When a neutral vacancy on the germanium sublattice (V_Ge) (site 1 of 5) in SiGe [Cm] (30-atom cell, Ge-rich) is calculated with DFT-r2SCAN (remark: doubtful: it includes the strain energy of another functional's geometry), the formation energy is 3.6 eV.
We ran DFT-r2SCAN on Na3CaLuSe4 [P-43m] and found that its calculated maximum gap around the Fermi energy is 2.975 eV and its calculated occupied-unoccupied gap is 2.975 eV.
When Hg substituting for Al in AlVO4 [I-4m2] (1 in 5) is calculated with DFT (LDA), the calculated maximum gap around the Fermi energy is 0.916 eV and the calculated occupied-unoccupied gap is 0.000 eV.
When In2SeS [P-3m1] is calculated with PBEsol+D3, the effective mass of electrons is 0.09 mₑ.
When the (001) surface of ReTe2 [Pa-3] (9.8 Å film) is calculated with DFT-PBE, the γ_surf is 0.5 J m⁻².
We ran Stillinger-Weber (force field) on Cd2Zn2TeSe3 [R3m] and found that its Voigt–Reuss–Hill shear modulus is 28.44 GPa, its E_Hill is 73.56 GPa, its C11 is 105.0 GPa, its C12 is 42.08 GPa, its C13 is 35.64 GPa and its C33 is 97.56 GPa.
When TiCrO4 [Cmmm] is calculated with PET-OMat-S (machine-learned potential) (remark: without LO-TO splitting), the highest Γ-point phonon frequency is 742 cm⁻¹.
We ran DFT-PBEsol on a zirconium substitutional on lutetium (Zr_Lu) in MgAgAs-type LuNiSb (1 in 8) and found that its calculated maximum gap around the Fermi energy is 0.336 eV and its calculated occupied-unoccupied gap is 0.000 eV.
We ran r2SCAN+D3(BJ)-ATM on a phosphorus substitutional on sulfur (P_S) in MoSSe [R3m] (under -3% of biaxial strain in the (0001) plane (on the ordered crystal's own axes), 1 in 12) and found that its substitutional energy is 2.1 eV.
When a phosphorus substitutional on carbon (P_C) in 3C-SiC (12.5% P) is calculated with DFT-PBE, the calculated occupied-unoccupied gap is 0.000 eV.
When the (100) Mg3Zn2O5 surface [C2/m] (12.8 Å film) is calculated with DFT (LDA), the mean nearest-neighbour (NN) spacing is 1.996 Å, the slab thickness between the outermost nuclei is 11.91 Å and the min. internuclear distance is 1.850 Å.
When the (10-11) Hf2N2Se surface [P-3m1] (11.2 Å film) is calculated with DFT-PBEsol, the electron work function is 3.4 eV.
When the (101) Cu2TlSe2 surface [I4/mmm] (11.0 Å film) is calculated with DFT-PBEsol, the γ_surf is 0.4 J m⁻².
When GePb2SiC3Sn [Pmm2] is calculated with DFT-PBEsol, the mean atomic volume is 18 Å³ per atom.
When the (001) SnF2 surface [P4_12_12] (10.7 Å film) is calculated with PBE0@PBE, the EA is 1.7 eV.
We ran DFT (LDA) on a neutral vacancy on the indium sublattice (V_In) (next to 1 In and 3 Se) in In3GaSe2S2 [P3m1] (32-atom cell, from the pure elements) (remark: doubtful: it includes the strain energy of another functional's geometry) and found that its formation energy is 2.9 eV.
When the neutral hydrogen interstitial (H_i) in Cs5RbCl6 [P-3m1] (36-atom cell, from the pure elements) is calculated with DFT-PBEsol, the formation energy is 2.2 eV.
When the (010) PtNiSi2 surface [Pmc2_1] (5.8 Å film) is calculated with r2SCAN+rVV10, the electron work function is 4.8 eV.
When the neutral hydrogen interstitial (H_i) in Ge5C [P3m1] (24-atom cell) is calculated with DFT-r2SCAN, the electronic density of states near the Fermi level (within about 0.4 eV) is 0.141 states/eV per atom.
When HfTiN [Cmmm] is calculated with MACE-MPA-0 (machine-learned potential), the incompressibility is 210 GPa.
Experimentally, GaSb (F-43m) has a work function of 4 eV (single crystal, (100) face, p-type). We ran DFT-PBE on the (100) GaSb surface [I-4m2] (10.9 Å film) and found that its electron work function is 4.3 eV.
Experiment gives the (111) surface of W (Im-3m) a work function of 4.46 eV (single crystal, (111) face, field emission). When the (111) bcc W surface (6.4 Å film) is calculated with DFT-PBEsol, the electron work function is 4.2 eV.
As measured, MgTiO3 (R-3) has a band gap of 3.7 eV (geikielite). We ran DFT-PBEsol on ilmenite-type MgTiO3 and found that its calculated energy band gap is 3.6 eV.
When a neutral Se-on-S antisite (site 2 of 3) in W2S3Se [P-3m1] (36-atom cell, from the pure elements) is calculated with DFT (LDA) (remark: doubtful: it includes the strain energy of another functional's geometry), the formation energy is 0.6 eV.
When the (11-20) surface of Cd2AsCl [P3m1] (8.9 Å film) is calculated with revPBE+D3(BJ) (remark: doubtful: it includes the strain energy of another functional's geometry), the γ_surf is 0.4 J m⁻².
We ran DFT-PBE on the (110) D03 Fe3Co surface (6.0 Å film) and found that its electron work function is 4.8 eV.
We ran DFT-PBE on a sheet of TaSe2 [P63/mmc] (2 layers) (remark: doubtful: it includes the strain energy of another functional's geometry) and found that its cleaving energy is -0.1 J m⁻².
We ran DFT-PBE on KHg2 [Imma] and found that its electronic density of states near the Fermi level (within about 0.2 eV) is 0.512 states/eV per atom.
We ran DFT-PBEsol on L12 Pd3Au [Pm-3m] and found that its Voigt–Reuss–Hill shear modulus is 52.82 GPa, its E_Hill is 145.5 GPa, its Poisson's ratio (Voigt–Reuss–Hill average) is 0.378, its polycrystalline P-wave velocity is 4.350 km/s, its S-wave velocity of the polycrystalline material is 1.929 km/s and its Debye temperature from elastic constants is 262.3 K.
When the (101) Pb4SiGe surface [P4/mmm] (4.1 Å film) is calculated with DFT-PBE, the mean nearest-neighbour (NN) spacing is 2.818 Å, the slab thickness between the outermost nuclei is 2.270 Å and the min. internuclear distance is 2.763 Å.
When the (11-20) ZnSiSb2 surface [R3m] (6.4 Å film) is calculated with DFT-PBE, the mean nearest-neighbour (NN) spacing is 2.577 Å, the slab thickness between the outermost nuclei is 5.059 Å and the min. internuclear distance is 2.414 Å.
When the (001) C54 TiGe2 surface [Fddd] (8.8 Å film) is calculated with DFT-r2SCAN, the electron work function is 3.9 eV.